Calculated properties

r2SCAN meta-GGA gives orthorhombic Ti6GeSb (Amm2) (periodic 1/1 multilayer) a mean separation ⟨d⟩ between germanium and its 12 closest neighbors of 2.873 angstrom.